Computed values

Q: What does DFT-HSE06 give for AuB3O6 (space group C2) (on the lattice of LaB3O6)?
A: The theoretical energy gap is 0.00 eV.

Q: What does PET-OMat-S (machine-learned potential) give for Co2Ni2Cu (space group R-3m) (+3% biaxial strain in the (0001) plane)?
A: The strain energy is 22.60 meV atom⁻¹ and the half-trace of the in-plane stress tensor (compression negative) is 10.26 GPa.

Task: estimate the DFT-r2SCAN result for In2AgZn (space group Fm-3m) (remark: without LO-TO splitting).
Answer: highest Γ-point phonon frequency 93 cm^-1

Q: What does DFT-PBEsol give for β-quartz SiO2 (-3.6% uniaxial strain along [1-100]) (remark: doubtful)?
A: The harmonic mean of the directional hole effective masses is 2.362 m₀.

Q: What does rev-vdW-DF2 give for HfW5N6 (space group P-31m)?
A: The DOS within ~0.4 eV of E_F is 0.431 states/eV per atom.

Q: What does SevenNet-0+D3(BJ) (machine-learned potential) give for Sc2AsPO8 (space group I-4m2)?
A: The bulk elastic modulus is 155 GPa.

Q: What does PET-OMAD-S (machine-learned potential) give for InGaN2 (space group Cm) (+2.4% biaxial strain in the (010) plane)?
A: The strain energy is 13.62 meV atom⁻¹ and the half-trace of the in-plane stress tensor (compression negative) is 6.729 GPa.

Q: What does PET-MAD-S 1.6+D3(BJ) (machine-learned potential) give for NaAsF4 (space group R-3m)?
A: The elastic constant C44 is 35.54 GPa, the ν_H is 0.362, the polycrystalline longitudinal sound velocity is 4.978 km/s, the aggregate shear-wave velocity V_S is 2.314 km/s and the θ_D from the mean sound velocity is 334.8 K.

Task: estimate the EAM (force field) result for FeCoPt2 (space group Cmmm).
Answer: cell volume per atom 12.8 Å^3/atom

Q: What does PET-OMAD-S (machine-learned potential) give for In2Ga2PSb3 (space group R3m)?
A: The elastic constant C44 is 19.16 GPa, the ν_H is 0.306, the Vickers hardness (empirical model) is 3.167 GPa, the polycrystalline longitudinal sound velocity is 3.720 km/s, the aggregate shear-wave velocity V_S is 1.965 km/s and the θ_D from the mean sound velocity is 212.3 K.

Q: What does DFT-r2SCAN give for Ba2SnTiO6 (space group Fm-3m)?
A: The formation energy from the elements is -2.98 eV per atom.

Task: estimate the rev-vdW-DF2 result for Ga4TeSe2S (space group Cm) (+2.4% biaxial strain in the (001) plane, other dimensions held).
Answer: average electron effective mass 0.19 m₀

Task: estimate the DFT-PBEsol result for HfTiO4 (space group P-4m2) (on the lattice of HfZrO4) (remark: without LO-TO splitting).
Answer: highest Γ-point phonon frequency 636 cm^-1

Q: What does PET-OMat-S (machine-learned potential) give for V5C2N3 (space group R-3m)?
A: The softest optical mode frequency at q = 0 (negative if unstable) is 101.0 cm^-1.

Q: What does DFT (LDA) give for ZrTiSi2 (space group Cmmm)?
A: The softest optical mode frequency at q = 0 (negative if unstable) is 71.90 cm^-1.

Task: estimate the DFT-PBEsol result for FeB2 (space group P6/mmm).
Answer: magnetic moment 0.21 μB per atom